Compound & Symmetry & System & Theory & Remark & Result & experiment \\
\hline
Pb₂Sn₂ZnTe₅ & P3m1, #156 & - & LDA & - & volume per atom 31.1 Å^3/atom & - \\
Fe₂Cu₃ & I4/mmm, #139 & - & PBEsol & - & speed of sound (shear waves, polycrystal) 2.717 km s⁻¹; Debye temperature (elastic) 404.3 K & - \\
AuAlSe₂ & C2/c, #15 & - & r2SCAN+rVV10 & - & calculated VBM–CBM gap 1.12 eV & - \\
BeCdZn₂Te₄ & Cm, #8 & - & DD-PBE0 & - & calculated VBM–CBM gap 2.10 eV & - \\
AgPt₂Si & C2/m, #12 & fixed RhPt₂Si cell & HSE06 & - & D(E) averaged from about 0.2 eV below to about 0.2 eV above EF 0.196 states/eV per atom & - \\
2H-MoTe₂ & P6₃/mmc, #194 & -0.5% [112̄0] uniaxial strain & r2SCAN+rVV10 & - & lowest optical phonon frequency at Γ (imaginary shown as negative) 23.54 cm⁻¹ & - \\
ordered Hf₀.₅Zr₀.₅O₂ & I4̄m2, #119 & -0.75% (001) biaxial strain & PET-MAD-S 1.6 (machine-learned potential) & - & directionally averaged lattice thermal conductivity κL at room temperature 7.169 W m-1 K-1; κph(300 K) perpendicular to the c axis 9.139 W m-1 K-1; κL along the c axis at room temperature 3.228 W m-1 K-1; directionally averaged lattice thermal conductivity at room temperature without isotope scattering 7.196 W m-1 K-1 & - \\
Ca3Zr2TiN6 & C2/m & - & HSE06 & - & ΔHf -1.54 eV atom⁻¹ & - \\
Au₃Ag & Pmm2, #25 & at 1.5 GPa & PBEsol & without LO-TO splitting & ω_max(Γ) 164 cm⁻¹ & - \\
SbSeBr & P6₃mc, #186 & - & HSE06+D3(BJ) & - & calculated minimum vertical band gap 1.279 eV & - \\
NbPt₂Cu & Pmmm, #47 & fixed WPt₂Cu cell & optB88-vdW & - & calculated VBM–CBM gap 0.00 eV & - \\
Sr6Ag3AlSn2 & C2 & - & AM05 & - & D(E) averaged from about 0.4 eV below to about 0.4 eV above EF 0.705 states/eV per atom & - \\
Mg₃V₂O₈ & Cmce, #64 & - & r²SCAN & - & lowest optical phonon frequency at Γ (imaginary shown as negative) 143.8 cm⁻¹; mean electronic dielectric constant ε∞ 3.559; isotropically averaged refractive index n(λ → ∞) 1.886 & - \\
Pd3PtSi8 & Pm-3m & - & r²SCAN & - & calculated VBM–CBM gap 0.00 eV & - \\
YAuOSe & Cmme, #67 & - & rMS-RPBEl & doubtful: it includes the strain energy of another functional's geometry & ΔHf -1.85 eV atom⁻¹ & - \\
Pd5Pb & C2/m & - & HISS & - & D(E) averaged from about 0.2 eV below to about 0.2 eV above EF 0.319 states/eV per atom & - \\
Cs₂LaAgBr₆ & Fm3̄m, #225 & - & MACE-MPA-0 (machine-learned potential) & - & Voigt–Reuss–Hill shear modulus 6.55 GPa; Young's modulus (Voigt–Reuss–Hill average) 17.65 GPa; elastic stiffness coefficient c11 27.20 GPa; elastic stiffness coefficient c12 15.12 GPa; elastic stiffness coefficient c44 6.92 GPa; Poisson's ratio (Voigt–Reuss–Hill average) 0.346 & - \\
MgCd₂S₃ & P3m1, #156 & -2% (0001) biaxial strain & MACE-MPA-0 (machine-learned potential) & - & volume per atom 24.7 Å^3/atom & - \\
GaSi5 & P-3m1 & - & HSE06 & - & calculated VBM–CBM gap 0.00 eV & - \\
ordered CdS₀.₅Se₀.₅ & I4̄2d, #122 & - & HSE06 & - & calculated VBM–CBM gap 1.77 eV & - \\
AgO & P4₂/mmc, #131 & - & HSE06 & doubtful: it includes the strain energy of another functional's geometry & ΔHf 0.19 eV atom⁻¹ & Ag2O2 (P21/c): formation enthalpy -5.8 kcal/mol (298 K) \\
RbCd₄P₂Sb & R3̄m, #166 & - & PBEsol & - & Voigt–Reuss–Hill shear modulus 19.25 GPa; Young's modulus (Voigt–Reuss–Hill average) 49.62 GPa; elastic stiffness coefficient c11 79.61 GPa; elastic stiffness coefficient c12 33.18 GPa; elastic stiffness coefficient c13 21.34 GPa; elastic stiffness coefficient c33 52.73 GPa & - \\
RuIr2Cu & P4/mmm & - & HSE06 & - & Debye temperature (elastic) 440.2 K & - \\
Be₂ZnCdS₄ & Pc, #7 & - & r²SCAN & - & orientationally averaged effective hole mass (harmonic average) 0.583 m0 & - \\